Calculated properties

r2SCAN+rVV10 run on HexSH adsorbed on α-cristobalite SiO2(101) with 4.9 single silanols per nm², associative (non-dissociative) adsorption at 0.61 nm⁻² (remark: this method missed its lab check) finished: adsorption energy, defined as E(adsorbate/surface) − E(surface) − E(free adsorbate) = -0.82 eV